Computed values

Within r²SCAN, MgCoIrSn (F-43m) is found to have a Drude plasma energy ħΩ_p of 3.47 eV, a root-mean-square Fermi velocity of 5.59 ×10⁵ m/s and a product of resistivity and mean free path of 24.2 ×10⁻¹⁶ Ω m².

Ac2ScCrO6 (P21/c) was studied in r2SCAN+U, where its m_e* (⊥ ab) equals 0.72 m_0, its electron effective mass along b equals 1.9 m_0 and its electron effective mass m_e* along the a direction equals 1.9 m_0.

ScZrPtZn (Pmmm) was studied in r²SCAN, where its imaginary part of the dielectric constant due to interband transitions at 3 eV equals 9.4 and its imaginary part of the dielectric constant due to interband transitions at 5 eV equals 13.

Within r2SCAN+rVV10, RbAgTcCl6 (P-31c) is found to have a net spin moment of 0.00 μ_B/atom.

Within r²SCAN, Li2RhCl6 (P21/c) is found to have a spacing between the uppermost valence band and the next one of like spin of 0.00 eV.

Within r²SCAN, Sc3Hf2TaN6 (C2/m) is found to have a mean Bader charge on scandium atoms of 1.77 e, a mean Bader charge on hafnium atoms of 2.15 e, a mean Bader charge on tantalum atoms of 2.04 e and a mean Bader charge on nitrogen atoms of -1.94 e.

Within r²SCAN, LaSc2Zn9 (R-3m) is found to have a lanthanum 5d density of states at the Fermi energy per eV per lanthanum atom of 1.05, a lanthanum 4f density of states at the Fermi energy per eV per lanthanum atom of 0.11, a scandium 3d density of states at the Fermi energy per eV per scandium atom of 1.73 and a zinc 3d density of states at the Fermi energy per eV per zinc atom of 0.013.

MgMn6As4 (P-6m2) was studied in r²SCAN, where its fractional change in magnetic moment per fractional change in volume equals 0.70 and its inverse volume compressibility equals 65.6 GPa.

PuCl2F2 (Cmmm) was studied in r2SCAN+rVV10 shifted to the HSE06 gap, where its a-axis refractive index at 589 nm equals 1.78, its n_b(589 nm) equals 1.78 and its refractive index for 589 nm light polarised parallel to the c-axis equals 1.99.

Ba4Pt2CuZn (P-6m2) was studied in r2SCAN+rVV10, where its Zn 3d electron count per atom (filled states) equals 10 and its centre of gravity of the occupied Zn 3d states with respect to the Fermi energy equals -7.42 eV.

Within r²SCAN, Tb2CoGa8 (P4/mmm) is found to have a mean atomic volume of 17.7 Å3/atom.

SrPdAlSi2 (I-4m2) was studied in r²SCAN, where its color coordinate L* equals 72, its CIE 1976 a* coordinate equals 0.00, its b* coordinate in CIELAB colour space equals -6 and its C* equals 6.

Within r2SCAN+U+rVV10 shifted to the HSE06 gap, CuFeBr4 (I-4) is found to have a calculated onset energy in excess of the band gap E_g of 0.03 eV, an E_onset (direct absorption, α = 10/μm) of 2.21 eV, an α_dir(589 nm) of 0.00 per μm and a theoretical maximum power conversion efficiency of a 0.5 μm thick solar cell from direct absorption of 18.9 %.

Within r²SCAN, AuCr2S4 (Fd-3m) is found to have a color coordinate L* of 65, a CIE 1976 a* coordinate of -2, a b* coordinate in CIELAB colour space of -2 and a C* of 2.

Within r²SCAN, RbAuF4 (I4/mcm) is found to have a K/μ of 2.94, a longitudinal wave speed c_L of 2.52 km/s, a S-wave velocity V_S of 1.22 km/s, a mean sound velocity v_m of 1.37 km/s, a T_D of 153 K and a theoretical minimum κ_L of 0.39 W/m·K.

Pd14AlSn (P4/mmm) was studied in r²SCAN, where its bulk elastic modulus equals 180 GPa.

Y2Sc3Pd2 (C2/m) was studied in r²SCAN, where its yttrium 4d density of states at the Fermi energy per eV per yttrium atom equals 1.16, its scandium 3d density of states at the Fermi energy per eV per scandium atom equals 0.88 and its palladium 4d density of states at the Fermi energy per eV per palladium atom equals 0.10.

Within r²SCAN, CuMg2InS4 (I-42m) is found to have a centroid of the occupied S 3p PDOS (E_VBM = 0) of -3.18 eV.

Within r²SCAN, double perovskite Sr2InSbO6 is found to have a mean Bader charge on strontium atoms of 1.63 e, a mean Bader charge on indium atoms of 2.01 e, a mean Bader charge on antimony atoms of 3.06 e and a mean Bader charge on oxygen atoms of -1.39 e.

Within r²SCAN, SrCuScSe3 (P2_1/m) is found to have a magnitude of C_Q(Cu) of 6.13 MHz, a highest-frequency Cu NQR line of 3.16 MHz, an electric field gradient (EFG) V_zz at scandium nuclei of -1.06 ×10²¹ V/m², a η_Q(Sc) of 0.46, a magnitude of C_Q(Sc) of 5.66 MHz and a highest-frequency Sc NQR line of 1.19 MHz.

Cs4BaPu3O12 (R-3) was studied in r2SCAN+U, where its E_f equals -2.56 eV atom⁻¹.

Within r²SCAN, Ag2Sn3Se6 (C2/m) is found to have a density of electronic states at ε_F of 0.26 per eV per atom.

Within r2SCAN+rVV10, PtSe2 (Pbca) is found to have a G-modulus of 19.5 GPa, an E-modulus of 51.0 GPa, a Poisson's ratio of 0.31, a mass per unit volume of 8.53 g/cc, an inverse volume compressibility of 30.4 GPa and an A^U of 76. In the lab, PtSe2 (P-3m1) shows a density of 9.53 g/cm³.

Within r²SCAN, LaCuAl6 (P4/mmm) is found to have a color coordinate L* of 81, a CIE 1976 a* coordinate of 0.00, a b* coordinate in CIELAB colour space of -4 and a C* of 4.

Pb4La2O7 (P-1) was studied in HSE, where its calculated electronic band gap equals 3.13 eV.

Within r²SCAN, Zr2AlN MAX phase is found to have a magnitude of C_Q(Al) of 17.4 MHz, a highest-frequency Al NQR line of 5.21 MHz, an electric field gradient (EFG) V_zz at nitrogen nuclei of -0.14 ×10²¹ V/m², a η_Q(N) of 0.00, a magnitude of C_Q(N) of 0.067 MHz and a highest-frequency N NQR line of 0.050 MHz.

Within r²SCAN, Mg6AgGa (I4/mmm) is found to have a Drude plasma energy ħΩ_p of 6.93 eV, a root-mean-square Fermi velocity of 10.5 ×10⁵ m/s, a product of resistivity and mean free path of 11.1 ×10⁻¹⁶ Ω m², an ω_p,min of 6.84 eV, a largest principal plasma frequency of 7.11 eV and a best-axis ρλ of 10.7 ×10⁻¹⁶ Ω m².

Cu2InTe3 (Cc) was studied in r2SCAN+rVV10, where its Drude plasma energy ħΩ_p equals 2.95 eV, its root-mean-square Fermi velocity equals 4.79 ×10⁵ m/s, its product of resistivity and mean free path equals 29.0 ×10⁻¹⁶ Ω m², its ω_p,min equals 2.69 eV, its largest principal plasma frequency equals 3.29 eV and its best-axis ρλ equals 23.1 ×10⁻¹⁶ Ω m².

C16H11N2OP (P-1) was studied in r2SCAN+rVV10 shifted to the HSE06 gap, where its real part of the refractive index at 589 nm with the electric field 21° off the a axis equals 1.71, its 589 nm refractive index for polarization 42° off the c-axis equals 1.94 and its 589 nm refractive index for polarization 48° off the c-axis equals 2.08.

Within r²SCAN, Ti2TaPd3 (Cmmm) is found to have a closest Ti–Pd contact distance of 2.79 Å, a shortest Pd–Pd bond length of 2.80 Å and a closest Ti–Ta contact distance of 2.80 Å.

Rb5Cd2Tl11 (Amm2) was studied in r²SCAN, where its ρλ figure of merit along the worst transport axis equals 541 ×10⁻¹⁶ Ω m².

LiMgIrH6 (P-43m) was studied in r²SCAN, where its E_f equals -0.48 eV atom⁻¹.